Computed values

ZnHg$_{2}$S$_{3}$ in Cc by HSE06 hybrid DFT -> computed VBM–CBM gap 1.2 eV
V$_{2}$MoO$_{8}$ in Cmm2 by SCAN -> computed VBM–CBM gap 1.0 eV
Sr3Ca3HfO8 in C2/m, -1% uniaxial strain along [001] by HSE06 hybrid DFT -> computed VBM–CBM gap 5.5 eV
Ti$_{2}$PdRh$_{5}$ in I4/mmm by HSE06 hybrid DFT -> computed VBM–CBM gap 0.0 eV
SnO in Cmce by HSE06@PBE -> computed VBM–CBM gap 2.1 eV; vs lab value: SnO (P4/nmm): band gap 0.7 eV
W$_{2}$Mo$_{2}$Se$_{3}$Te$_{5}$ in Cm, under an applied pressure of 8 GPa by DFT-LDA -> computed VBM–CBM gap 0.4 eV
Ta$_{3}$Cr$_{5}$ in Cmmm, +3% [010] uniaxial strain by HSE06 hybrid DFT -> computed VBM–CBM gap 0.0 eV
SrPtI$_{6}$ in R-3m by HSE06+D3 -> computed VBM–CBM gap 1.1 eV
CaPt3B in P4mm by AM05 -> computed VBM–CBM gap 0.0 eV
BaP$_{2}$HfO$_{6}$ in R-3 by DFT (PBEsol) -> computed VBM–CBM gap 2.7 eV
YRu$_{3}$Si$_{2}$ in P6/mmm, (10-10) biaxial strain, ε = +1% by optB88-vdW -> computed VBM–CBM gap 0.0 eV
Fe$_{5}$RhPt$_{2}$ in I4/mmm by SCAN+rVV10 -> computed VBM–CBM gap 0.0 eV